## amorphous InGaZnO_x (In/Ga/Zn molar ratio 3/2/1), In atom (bonded to 6 O; 3.79 Å from the defect) at an O vacancy holding one H (charge -1; as H on metal; the missing O was bonded to 2 In and 2 Ga; nearest metals In at 2.0 Å, In at 2.3 Å, Ga at 2.3 Å, Ga at 2.3 Å and In at 2.9 Å)
HSE06 on r2SCAN geometries results
remark: such values missed their lab check, which had only other elements; a learned potential made the glass; it may ionize in a larger cell; metals trap two of the electrons, and in HSE06 such forms are almost never as stable as charge +1
quadrupole coupling C_Q of ¹¹⁵In: 225 MHz

## aluminum grain-boundary diffusion along the CSL Σ5 (210)[001] symmetric tilt boundary in face-centred cubic copper
RPBE results
remark: the same calculation in r2SCAN missed its lab check
migration barrier of the pair of substitutional Al and a vacancy on Cu sites (along [001]): 0.35 eV
migration barrier of the pair of substitutional Al and a vacancy on Cu sites (along [1-20]): 0.35 eV
migration barrier of the Al interstitial or interstitialcy (along [001]): 0.56 eV
migration barrier of the Al interstitial or interstitialcy (along [1-20]): 0.78 eV

## Mo–Br bond scission of MoBr* to Mo* + Br* over the Si termination of Mo5Si3(110)
rev-vdW-DF2 results
remark: this method missed its lab check; the barrier may be too low, as DFT didn't follow the whole path
activation barrier from the adsorbed reactant: 1.34 eV

## clean α-Al2O3(0001), surface Al atom (bonded to 3 O, and to Cl of the adsorbate; 0.5 Å above the adsorbate-free surface's top heavy atom) beside the adsorbed product of the step HfCl4 → HfCl3* + Cl*, adsorption density 0.73 nm⁻²
PBEsol ΔSCF on r2SCAN+rVV10 geometries results
remark: its lab check passed, but had no case like this; the product may have lower forms
core-level Al 2p3/2 binding-energy shift (relative to the substrate's own line): -0.77 eV